According to r2SCAN, BiZrS2 (space group C2/c) has a ΔE_f of -1.23 eV/atom.
According to r2SCAN, CaPd5In2 (space group Immm) has a Ca-site V_zz of 2.17 ×10²¹ V/m², an electric field gradient asymmetry η at the calcium nucleus of 0.54, a size of the Ca NMR quadrupolar coupling C_Q of 2.14 MHz, a highest Ca NQR frequency of 0.444 MHz, an In-site V_zz of -15.1 ×10²¹ V/m² and an electric field gradient asymmetry η at the indium nucleus of 0.04.
At the r2SCAN+rVV10 level, C5H10N7NaO2 (space group P-1) shows an energy above the hull (EAH) of 188 meV per atom, a cohesion energy of 4.40 eV/atom and a theoretical density of 1.63 g/cc.
According to r2SCAN, ScMg5Au6 (space group Immm) has a maximum ρλ over the transport axes of 14.5 ×10⁻¹⁶ Ω m².
At the r2SCAN+rVV10 level, C13H13FO4 (space group P21) shows a F-site V_zz of 28.4 ×10²¹ V/m² and an electric field gradient asymmetry η at the fluorine nucleus of 0.03.
At the r2SCAN level, CaY2Ni4Al2 (space group C2/m) (remark: metallic, and in good metals electrons carry most of the heat) shows a K/μ of 2.61, a longitudinal sound velocity v_L of 5.17 km/s, a v_t of 2.60 km/s, a mean sound velocity v_m of 2.92 km/s, a Debye temperature (Θ_D) of 330 K and a glass limit of κ_lat of 0.83 W/m-K.
According to r2SCAN, CaCu8Zn3 (space group P3m1) has an imaginary dielectric function ε_2 (interband only) at 0.5 eV of 152, an imaginary dielectric function ε_2 (interband only) at 0.75 eV of 101, an imaginary dielectric function ε_2 (interband only) at 1 eV of 56, an imaginary dielectric function ε_2 (interband only) at 1.25 eV of 27, an imaginary dielectric function ε_2 (interband only) at 1.5 eV of 16 and an imaginary dielectric function ε_2 (interband only) at 2 eV of 11.
At the r2SCAN level, V3Fe4Zn (space group R-3m) shows an optical dielectric constant (real part, 633 nm) of 3.6 and an ε″(633 nm) of 19.